First-principles data

Ti₄CoZn₃(110) slab [P4/mmm, No. 123], 8.5 Å film by r2SCAN (remark: doubtful) → surface energy 1.70 J/m2
Pb₃Sn₂Se₅(010) slab [Immm, No. 71], 9.1 Å film by PBEsol → surface energy 0.28 J/m2